Simulation summary

In4AsPSb2 (space group P-42m), 1:1 superlattice by SCAN (remark: doubtful: it includes the strain energy of another functional's geometry) → ΔE_f -0.23 eV/atom
AuCuSn (space group I4/mmm) by r2SCAN → ΔE_f -0.07 eV/atom
H2Cd2O2BrCl (space group P3m1), 3:3 superlattice by SevenNet-l3i5 (machine-learned potential) → ΔE_f -1.05 eV/atom
WMoSe2S2 (space group P3m1), 4:4 superlattice by SevenNet-0+D3(BJ) (machine-learned potential) → ΔE_f -0.85 eV/atom
AgCuIn2Se4 (space group I-4) by PET-OMat-S (machine-learned potential) → ΔE_f -0.43 eV/atom
Cs2CdPbBr6 (space group P4/mmm), 1:1 superlattice by r2SCAN → ΔE_f -1.58 eV/atom
Ta2NbVC4 (space group P-6m2), 1:1 superlattice by AM05 (remark: doubtful: it includes the strain energy of another functional's geometry) → ΔE_f -0.17 eV/atom
W3Re (space group P2/m) by PW91 → ΔE_f 0.05 eV/atom
CdMgO2 (space group P-4m2) by BLYP (remark: doubtful: it includes the strain energy of another functional's geometry) → ΔE_f -1.97 eV/atom
Cu4O2SeS (space group P2), 1:1 superlattice by MS2 (remark: doubtful: it includes the strain energy of another functional's geometry) → ΔE_f -0.20 eV/atom
Ta3CN2 (space group P-6m2) by PET-OMat-S (machine-learned potential) → ΔE_f -0.95 eV/atom
GaBPSb (space group P3m1) by PET-MAD-S 1.6 (machine-learned potential) → ΔE_f -0.11 eV/atom
SrO2 (space group Cmcm) by SevenNet-0 (machine-learned potential) → ΔE_f -1.88 eV/atom; vs lab value: SrO2 (I4/mmm): formation enthalpy -154 kcal/mol (298 K)
HfSn3S8 (space group R-3m) by MACE-MPA-0 (machine-learned potential) → ΔE_f -0.67 eV/atom
BaCaZrNbO6 (space group Cm), 1:1 superlattice by MACE-MPA-0 (machine-learned potential) → ΔE_f -3.08 eV/atom
LaYNi2C4 (space group Pmm2), 2 + 2 superlattice by PBEsol (remark: doubtful: it includes the strain energy of another functional's geometry) → ΔE_f -0.31 eV/atom
SnGeSTe (space group P4mm) by r2SCAN (remark: doubtful: it includes the strain energy of another functional's geometry) → ΔE_f -0.19 eV/atom
La4BiSbO4 (space group P4/mmm), 1:1 superlattice by r2SCAN → ΔE_f -2.99 eV/atom
MgCdZn2S3Te (space group Pmm2), 3:3 superlattice by PET-MAD-S 1.6+D3(BJ) (machine-learned potential) → ΔE_f -1.01 eV/atom
Zn2AsBr, 2D form by LDA → ΔE_f -0.35 eV/atom
Hf5Ti5Nb2 (space group Pm), 1:1 superlattice by PBEsol (remark: doubtful: it includes the strain energy of another functional's geometry) → ΔE_f 0.08 eV/atom
LaYLuAlO6 (space group R3), 1 + 1 superlattice by SevenNet-0 (machine-learned potential) → ΔE_f -3.33 eV/atom
MgCdHg2Te4 (space group Pm), 1:1 superlattice by r2SCAN (remark: doubtful: it includes the strain energy of another functional's geometry) → ΔE_f -0.49 eV/atom
Fe2MnCoPd2Ni2 (space group Pmmm), 1:1 superlattice by LAK (remark: doubtful: it includes the strain energy of another functional's geometry) → ΔE_f -0.01 eV/atom